First-principles data

When C28H32CdN2O4P2S4 (P-1, No. 2) is calculated with r2SCAN+rVV10, the calculated band-gap energy is 2.06 eV.